Q: What does r²SCAN+U+rVV10 and HSE06 give for CdCl2-type NiCl₂?
A: The ion-clamped dielectric constant is 3.58, the ionic dielectric constant ε_ion is 1.75, the refraction index is 1.89, the optical anisotropy Δn is 0.225, the sub-gap reflectivity R is 0.095 and the electronic polarizability is 6.60 Å³ per formula unit.

Task: estimate the DFT-HSE06 result for pyrochlore In₂Ru₂O₇.
Answer: ion-clamped dielectric constant 6.85, refraction index 2.62, optical anisotropy Δn 0.000, sub-gap reflectivity R 0.200 and electronic polarizability 19.7 Å³ per formula unit

Q: What does r²SCAN and r²SCAN+rVV10 give for cubic CsSnBr3 (Pm-3m)?
A: The ion-clamped dielectric constant is 6.81, the ionic dielectric constant ε_ion is 54.3, the refraction index is 2.61, the optical anisotropy Δn is 0.000, the sub-gap reflectivity R is 0.199 and the electronic polarizability is 30.3 Å³ per formula unit.

Task: estimate the DFT-HSE06 result for monoclinic calcium phosphide (Ca₅P₈) (C2/m, no. 12).
Answer: ion-clamped dielectric constant 7.83, refraction index 2.80, optical anisotropy Δn 0.052, sub-gap reflectivity R 0.224 and electronic polarizability 48.5 Å³ per formula unit

Q: What does r²SCAN and r²SCAN+rVV10 give for orthorhombic Bi₃SbS₆ (Cmc2₁, no. 36) (remark: has imaginary modes)?
A: The ion-clamped dielectric constant is 11.8, the refraction index is 3.44, the optical anisotropy Δn is 0.344, the sub-gap reflectivity R is 0.302, the electronic polarizability is 49.1 Å³ per formula unit and the maximum polar-mode LO frequency ω_LO is 328 cm^-1.

Task: estimate the DFT-HSE06 result for Cs2HgSe2 (Pbam).
Answer: ion-clamped dielectric constant 3.82, refraction index 1.95, optical anisotropy Δn 0.324, sub-gap reflectivity R 0.104 and electronic polarizability 23.1 Å³ per formula unit

Q: What does DFT-HSE06 give for rhombohedral bismuth iron aluminum oxide (Bi₂FeAlO₆) (R3, no. 146)?
A: The ion-clamped dielectric constant is 5.64, the refraction index is 2.38, the optical anisotropy Δn is 0.080, the sub-gap reflectivity R is 0.166 and the electronic polarizability is 17.2 Å³ per formula unit.

Task: estimate the DFT-HSE06 result for monoclinic MgZn₂SeO₆ (C2/c, no. 15).
Answer: ion-clamped dielectric constant 3.61, refraction index 1.90, optical anisotropy Δn 0.015, sub-gap reflectivity R 0.096 and electronic polarizability 11.7 Å³ per formula unit